formula; symmetry; system; functional; total magnetic moment per atom [μB/atom]
trigonal europium tin nitride EuSnN2; P3m1; +1.6% biaxial strain in the (0001) plane, other dimensions held; r2SCAN meta-GGA; 1.6
cubic MnRhCuSn intermetallic; F-43m; at 15 GPa; GGA-PBE; 0.9
ordered CrI0.5Br2.5; -; 2D form, +2% biaxial strain in its plane; r2SCAN+rVV10; 0.8
orthorhombic Sc3Co6Ga5 intermetallic; Pmmn; -; GGA-PBE; 0.0